{"compound": "La2GeI2", "space_group": "#164", "method": "r²SCAN+rVV10", "DOS effective mass md* of the conduction band [m₀]": 1.2, "effective conduction band density of states (300 K) [per cm³]": 3.4e+19, "splitting between the lowest and second-lowest conduction bands [eV]": 1.63, "valence-band hole effective mass [m₀]": 1.3, "m*_DOS,h [m₀]": 6.7, "effective density of states in the valence band at 300 K [per cm³]": 4.4e+20}
{"compound": "CsNaF3 (cesium sodium fluoride)", "space_group": "#12", "method": "r²SCAN", "conduction-band effective mass along the bc-plane normal [m₀]": 42}